Computed values

the titanium aluminum nitride TiAlN in I-4m2 was studied in PET-MAD-S 1.6 (machine-learned potential), where its V/N equals 11.8 Å³/atom.

intermetallic MgZrPtAg in F-43m was studied in SevenNet-0 (machine-learned potential), where its V/N equals 18.3 Å³/atom.

Within PET-MAD-S 1.6 (machine-learned potential), the sodium lithium copper arsenide Na3LiCu2As2 in Pm is found to have a V/N of 19.6 Å³/atom.

Within PET-OMat-S+D3(BJ) (machine-learned potential), MgZn3Si4N8 in C2 is found to have a V/N of 10.3 Å³/atom.

Within PET-OMAD-S (machine-learned potential), Hf2MoSi2 in P4/mbm is found to have a V/N of 16.3 Å³/atom.

SrCaAl4Po8 in P422 was studied in HSE06 hybrid DFT, where its V/N equals 35.1 Å³/atom.

intermetallic CoCu2Al4 in R-3m was studied in r2SCAN meta-GGA, where its V/N equals 13.3 Å³/atom.

Within DFT (PBEsol), Cs2RuF2I2Br2 in Fmmm is found to have a V/N of 33.9 Å³/atom.